a single Ru adatom on the Cu(111) surface whose outermost layer is one-quarter Co was studied in GGA-PBEsol (remark: not checked against measurements; a lower site may have been missed; a lower route may have been missed; the added element's arrangement is assumed), where its activation energy for adatom hopping along the easiest direction equals 0.938 eV.